Simulation summary

Within r2SCAN+rVV10//rev-vdW-DF2, Ru(C2H5)(CO) adsorbed on Ru(0001) (remark: the same calculation in rev-vdW-DF2 missed its lab check; some starts fell apart, so it may be short-lived) is found to have a formation energy (against Ru(s), CH4(g), H2O(g) and H2(g)) of 2.93 eV.

hydrogen adatom on hydrogen-precovered molybdenum (110) (8.0 × 10¹⁴ preadsorbed atoms/cm²) (1.12 nm² cell) was studied in r2SCAN+rVV10//rev-vdW-DF2 (remark: the same calculation in rev-vdW-DF2 missed its lab check on clean surfaces), where its formation energy (against H2(g)) equals -0.75 eV and its change in adsorption energy from the clean surface (positive if weaker) equals 0.06 eV.

V_O + 2H defect complex in low-density amorphous InGaZnO4 (5.24 g cm⁻³) (mean over sites, Fermi level at the conduction band minimum, against ½O2 and ½H2) was studied in HSE06 (remark: a learned potential made the glass; not checked against measurements), where its formation energy (charge +2) equals 3.10 eV and its formation energy (charge 0) equals 3.79 eV.